PBEsol gives L12 PtCu<sub>3</sub> (+2.4% isotropic strain within the (001) plane) (remark: without LO-TO splitting) a maximum zone-center phonon frequency (no LO-TO splitting) of 238 cm⁻¹. PBEsol gives GaGeIO6 (P312) an effective mass of electrons of 0.81 m_0. HSE06 predicts that NbVMo<sub>2</sub> (P4/mmm) has a calculated band gap of 0.00 eV. PET-OMAD-S (machine-learned potential) gives L12 NbRu3 (Pm-3m) (+2% uniaxial strain along [001], other dimensions held) an energy difference ΔE with respect to the unstrained lattice of 6.322 meV per atom and a uniaxial stress (+ tensile, − compressive) of 7.004 GPa. LDA predicts that CsKRb<sub>2</sub>Mg<sub>4</sub>Bi<sub>4</sub> (I4mm) has a formation enthalpy of -0.59 eV/atom. revPBE0 predicts that In2Al3As5 (I-4m2) has a calculated minimum direct band gap of 2.430 eV. rVV10 predicts that ScInS<sub>3</sub> (P2<sub>1</sub>/m) (under uniaxial strain of +1.5% in the [010] direction) has an atomic volume of 25.3 Å^3/atom. PBEsol gives CsLi<sub>2</sub>P (R-3m) a directional harmonic mean hole mass ⟨1/m<sub>h</sub>*⟩⁻¹ of 0.446 m_0, a Hill shear modulus of 14.77 GPa, a Young's modulus E in the Hill approximation of 36.36 GPa, a C<sub>11</sub> of 71.55 GPa and a C<sub>12</sub> of 11.18 GPa. PET-OMat-S+D3(BJ) (machine-learned potential) gives In<sub>5</sub>P<sub>2</sub>Sb<sub>3</sub> (I-4m2) a C<sub>44</sub> of 29.73 GPa, a ν<sub>VRH</sub> of 0.297, an empirically estimated Vickers hardness of 3.461 GPa, a polycrystalline longitudinal elastic wave velocity v<sub>l</sub> of 3.853 km/s, a polycrystalline shear wave velocity of 2.069 km/s and a Debye temperature from elastic wave velocities of 218.8 K. SOGGA predicts that CdGa4Sb4Te (R3m) has an atomic volume of 29.2 Å^3/atom. LDA (VWN) predicts that MoPt<sub>2</sub>Se<sub>4</sub>Te<sub>2</sub> (P-3m1) has a calculated band gap of 0.00 eV. r2SCAN predicts that TiRhSi (Pnma) has a Debye temperature from elastic wave velocities of 518.3 K.